- Fe1 Ni5 [P4/mmm, No. 123], (001) biaxial strain, ε = +3%: DFT (PBEsol) density of states within about 0.2 eV of the Fermi level 1.308 states/eV per atom, spin polarisation near the Fermi level -73.03 %, largest spin moment on one atom 2.645 μB, energy relative to the unstrained cell 15.18 meV/atom, mean in-plane stress, positive in tension 7.192 GPa
- BaSrHfS4 [Cmmm], +1% biaxial strain in the (001) plane: DFT (PBEsol) volume 26.2 Å³ per atom
- S3 Se1 Te4 V4 [Cm, No. 8]: rev-vdW-DF2 net magnetic moment 0.17 μB per atom
- Ni1 Zn13 [C2/m, No. 12]: HSE06 hybrid DFT formation energy -0.07 eV per atom
- S1 Te3 V1 W1 [P3m1, No. 156], using the WMoSTe₃ cell parameters: r2SCAN+rVV10 density of states within about 0.4 eV of the Fermi level 0.229 states/eV per atom, spin polarisation near the Fermi level 4.40 %, largest spin moment on one atom 1.131 μB
- Pb3 Se4 Sn1 [R3̄m, No. 166]: GFN1-xTB (tight binding) volume 25.0 Å³ per atom
- Hf1 Pt4 Sc1 Si2 [Amm2, No. 38]: DFT-LDA density of states within about 0.2 eV of the Fermi level 0.329 states/eV per atom
- B2 Ce1 Mn3 [P6/mmm, No. 191]: r2SCAN meta-GGA (remark: doubtful) formation energy -0.31 eV per atom
- C2 N2 S3 [Pnma, No. 62]: HSE12s mean electron effective mass 0.90 electron masses
- ZrPd2Cu [I4/mmm]: HSE06 hybrid DFT (remark: doubtful: it includes the strain energy of another functional's geometry) formation energy -0.74 eV per atom
- Ge3 Pb1 Si4 Y6 [P1, No. 1], (001) biaxial strain, ε = -4.5%: DFT-LDA density of states within about 0.4 eV of the Fermi level 0.425 states/eV per atom
- Cu1 Pt1 W1 [I4mm, No. 107]: DFT-LDA reflectance at 589 nm 49.78 %, refractive index at 589 nm 3.307, extinction coefficient at 589 nm 2.791, refractive index at 193 nm 1.401, extinction coefficient at 193 nm 2.426
- In4Sb3PS4 [Cm]: DFT (PBEsol) density 5.380 g/cm³, mean distance to the nearest neighbour 2.545 Å, lattice constant a 9.025 Å, lattice constant b 8.071 Å, lattice constant c 9.083 Å, β of the conventional cell 113.4 °
- Li2 O3 Ta1 [C2/m, No. 12], chemically ordered, C2/m: DFT (PBEsol) (remark: doubtful: the gap is so narrow that the bands may be inverted) hole mass (harmonic mean over directions) 1.448 m_e
- Bi4 S1 Se1 Te4 [C2/m, No. 12], ordered C2/m structure with 100% unlike-atom pairs: HSE06+D3 energy relative to the Pm order 0.073 meV/atom
- Ge1 In2 P4 Sn1 [Fmm2, No. 42], (001) biaxial strain, ε = +1.5%: DFT (PBEsol) density of states within about 0.2 eV of the Fermi level 0.118 states/eV per atom, energy relative to the unstrained cell 2.710 meV/atom, mean in-plane stress, positive in tension 1.220 GPa